Simulation summary

We ran DFT-r2SCAN on Heusler SnMnNi2(111) surface and found that its work function φ is 3.83 eV.
When a (112) slab of ruthenium niobium germanide Ru2NbGe (I4/mmm) is calculated with DFT-r2SCAN, the surface formation energy is 1.64 J/m2.
When Na3Ge3TaSi2O14 (P321) is calculated with DFT-r2SCAN, the high-frequency dielectric constant ε_∞ (r2SCAN) is 3.01.
When La7Mo8O24 (P1) is calculated with r2SCAN+U, the ΔE_f is -2.85 eV per atom.
We ran DFT-r2SCAN on the potassium cobalt arsenide KCo20As6 (P-3m1) and found that its mass density is 7.65 g/cm3, its signed distance to the hull of all other phases (positive above) is 92 meV atom⁻¹, its cohesive energy E_c is 4.21 eV per atom and its DOS(E_F) is 0.72 per eV per atom.
When Y2Si2O7 (Pnma) is calculated with DFT-HSE06, the calculated lowest direct bandgap is 7.02 eV.
We ran DFT-r2SCAN on a (101) slab of hafnium cobalt phosphide HfCoP (Pnma) (no spin) and found that its surface formation energy is 2.25 J/m2.
We ran DFT-r2SCAN on BaSi2Se5 (I-42d) and found that its magnetization M is 0.00 μB per atom.